- bare Mo(110) slab, surface Mo atom (bonded to 10 Mo, and to Si of the adsorbate; level with the adsorbate-free surface's top heavy atom) beside reacted SiF4 (split into F3Si (on Mo) and F (on Mo)), surface concentration Γ = 0.89 nm⁻²: r2SCAN+rVV10 (remark: other products may be lower) shortest Mo–Mo bond length 2.68 Å, upper end of the Mo–Mo bond-length range 3.13 Å, r(Mo_surf–Si_ads) 2.48 Å
- gas-phase dissociation EtCpH → C5H5 (SMILES [C]1=CC=CC1) + C2H5, parent molecule: 1-ethylcyclopentadiene: B2GP-PLYP-D3(BJ)//ωB97X-D3(BJ) (remark: not checked against measurements) bond dissociation energy D_0 4.52 eV
- AlMe3 adsorbed on 4H-SiC(0001), with one OH on each top Si atom, molecularly adsorbed at 1.02 per nm²: r2SCAN+rVV10 (remark: an idealized termination) sum of the net atomic Bader charges over the adsorbate 0.06 e, vacuum energy level shift on adsorption 0.72 eV
- amorphous In-Ga-Zn-O (In:Ga:Zn = 5:1:6), O atom (bonded to 1 In and 2 Zn at 2.00 to 2.05 Å), non-defective cell, melt-quench realization 4: HSE06 on r2SCAN geometries (remark: such values missed their lab check; a learned potential made the glass) NQCC C_Q for ¹⁷O -4.28 MHz
- single N-for-O substitution in a low-density model of amorphous InGaZnO4 at 5.53 g/cm³, host O site with Zn/Ga/In/In neighbours originally at 1.82/1.90/2.21/2.49 Å: r²SCAN (remark: a learned potential made the glass; not checked against measurements, and a related check on crystals missed; a single hole may be bound too weakly; one site in one model) (0/−) acceptor level below the conduction band 0.89 eV, (0/−) acceptor level above the valence band 0.36 eV
- MFM capacitor at V = 0 (film: Pca21 HfO2 (001), both electrodes: TaN (111) with N termination), d = 8 cation planes, B1-phase TaN strained to be commensurate with the film, one domain, abrupt junctions, P referred to the cubic fluorite parent phase: PBEsol on r2SCAN+rVV10 geometries (remark: the same calculation in HSE06 missed its lab check; an electrode reconstructed) electron Schottky barrier height with polarization pointing away from the interface 1.49 eV, electron SBH at the interface on the head side of the polarization vector 2.90 eV, hole barrier Φh at the interface with negative bound polarization charge 3.00 eV, hole Schottky barrier height with polarization pointing toward the interface 1.60 eV
- monoclinic gallium oxide, S-H pair (S_{O}–H_{i}), charge +1, on the O site with 3 Ga at 1.84 to 1.94 Å, atom: O with 1 H at 0.98 Å and 3 Ga at 1.96 to 2.17 Å, 1.0 Å from the defect: r2SCAN ΔSCF (remark: such values missed their lab check) ΔEB(O 1s) relative to the same site in the perfect lattice 2.42 eV, O 1s core-level binding energy shift relative to the average over O sites in the perfect crystal 2.20 eV, initial-state O 1s binding-energy shift with respect to the corresponding site in the pristine crystal 2.12 eV, final-state relaxation contribution to the O 1s BE shift from the perfect-lattice value at the same site 0.30 eV
- gas-phase reaction MnCl2 → MnCl + Cl: PBE0-D3(BJ) bond dissociation energy at 298 K (as an enthalpy) 436.4 kJ/mol, reaction entropy ΔSr (298 K, 1 bar) 127 J/(mol K)
- gaseous Zr(SH)2, name: bis(sulfanyl)zirconium: r2SCAN-D4//ωB97X-D3(BJ) (remark: not checked against measurements; a ground state's spin is unsure) IE_v 7.09 eV, ionization energy (adiabatic) 6.79 eV, EA_v 1.04 eV, adiabatic electron affinity (EA_a) 1.23 eV
- the gas-phase oxidative addition MoCl4 + H2 → MoH2Cl4: PW6B95-D3(BJ)//ωB97X-D3(BJ) (remark: the same calculation in ωB97M-V missed its lab check on activation energies; part of the path wasn't followed, so the barrier may be higher) enthalpy barrier at 298 K for the singlet channel relative to the free reactants 200.6 kJ/mol
- clean monoclinic HfO2(-111), ordered monolayer of the amine C8H19N (R-NH2 → RNH2*, R = octyl), 2-molecule cell, 4.58 molecules/nm²: optB88-vdW on rev-vdW-DF2 geometries (remark: this kind of calculation missed its lab check; such changes were mostly too negative) vacuum level shift ΔE_vac on coating, excluding band bending -2.73 eV
- Pd5 cluster on W(110), unreacted adsorbed state: PBEsol (remark: the same calculation in r2SCAN+rVV10 missed its lab check) energy of the heaped or upright form less the flat-lying form 1.86 eV
- surface reaction CH3CH2CHC* → CH3CHCHC* + H* on the Al-terminated γ-TiAl(110) surface: rev-vdW-DF2 (remark: not checked against measurements) energy of reaction with all species adsorbed separately -0.13 eV
- amorphous MoO3 with 4.1 OH per nm² (a model of molybdenum's native oxide), carrying the product of O-H* + MoO2Cl2 → O-MoO2Cl* + HCl, reaction MoO2Cl* + H2 → (MoO2Cl·H2)* (with its H-H bond parted), 1.46 nm² slab cell, gas phase at 10 Pa: transition-state theory on rev-vdW-DF2//r2SCAN+rVV10 (remark: not checked against measurements; a structure isn't fully relaxed; one patch of a glass that a learned potential made; the path was followed in a higher electronic state; the precursor's own reaction is doubtful; with estimated vibrations) log10(k/s⁻¹) from the adsorbed state at 250 °C -6.1
- the gas-phase dissociative electron attachment e⁻ + Co(CO)(NO)(CNMe) → Co(CO)(NO) + CNMe⁻ (as loosely held pieces), CNMe: methyl isocyanide: ωB97M-V//ωB97X-D3(BJ) (remark: not checked against measurements; spin-contaminated) thermochemical threshold at 0 K 1.70 eV
- wurtzite GaN with Li on 12.5% of the cation sites and P on 12.5% of the cation sites, stress-free, one quasi-random Ga36Li6P6N48 cell, single domain: r2SCAN+rVV10 (remark: this method missed its lab check) piezo coefficient d33 1.9 pm/V, piezo coefficient d31 -1.2 pm/V, piezo coefficient d15 -3.1 pm/V, effective piezoelectric coefficient d33,f of a clamped film along c 1.25 pm/V
- gas-phase dissociation dmbd⁺ → CH3C(CH2)C(CH)CH3⁺ (rearranged) + H, parent molecule: 2,3-dimethyl-1,3-butadiene: ωB97M-V//ωB97X-D3(BJ) (remark: not checked against measurements) ΔE_diss(0 K) 2.45 eV
- gaseous HfOI2⁺, doublet, cation of: diiodooxohafnium: ωB97X-D3(BJ) harmonic vibrational frequency of mode 1 of 6 (ascending order) 93 1/cm, harmonic vibrational frequency of mode 2 of 6 (ascending order) 122 1/cm, harmonic vibrational frequency of mode 3 of 6 (ascending order) 138 1/cm, harmonic vibrational frequency of mode 4 of 6 (ascending order) 177 1/cm, harmonic vibrational frequency of mode 5 of 6 (ascending order) 218 1/cm, harmonic vibrational frequency of mode 6 of 6 (ascending order) 1019 1/cm
- the reaction RhCl3* + Si* → RhCl2* + SiCl* on Rh(111): RPBE//rev-vdW-DF2 (remark: the barrier may be too low, as DFT didn't follow the whole path; the top lies below the separated reactants or products) Ea relative to separately adsorbed reactants -0.10 eV
- bare Co(0001), reaction Hf(NMe2)4 → Hf(NMe2)3* + NMe2* (Hf(NMe2)4 = tetrakis(dimethylamido)hafnium) at a full inhibitor layer of 3-hexyne (bound by hexyne → C6H9* + ½ H2; 3.4 per nm²), less one molecule per cell,, 1.47 nm² cell, gas at 10 Pa: transition-state theory on rev-vdW-DF2//r2SCAN+rVV10 (remark: not checked against measurements; from a constrained structure, not a true saddle; with estimated vibrations) log10(k/s⁻¹) from the adsorbed state at 250 °C -11.5
- C_Te defect in a free-standing 2H-MoTe2 monolayer: dielectric-dependent range-separated hybrid r2SCAN (remark: such values missed their lab check) (0/−) acceptor level above the valence band 1.31 eV, (0/−) acceptor level below the conduction band 0.60 eV, vacuum-aligned ε(0/-1) -4.09 eV
- gaseous Co(MeCp)H, name: hydrido(methylcyclopentadienyl)cobalt: PBE0-D3(BJ)//ωB97X-D3(BJ) (remark: the doublet is spin-contaminated, so the true gap may differ much) relative electronic energy of the doublet state (quartet = 0) 0.66 eV
- Al(CH3CH(CH2)CH3) adsorbed on Al-terminated RuAl(100): rev-vdW-DF2 shortest Al(adsorbate)–Al(surface) bond length 2.65 Å, minimum adsorbate–surface Al–Ru distance 3.12 Å, minimum adsorbate–surface C–Al distance 2.37 Å, r(Al–C) within the adsorbate 2.15 Å, longest C-C bond length in the adsorbate 1.54 Å
- pyridine adsorbed on Si(100)-(2×1), with one NH2 and one H on each dimer, and every NH2 on the same side of the row, molecularly adsorbed at 0.85 per nm²: r2SCAN+rVV10 shortest N-H···N hydrogen bond length, from surface H to acceptor N 2.01 Å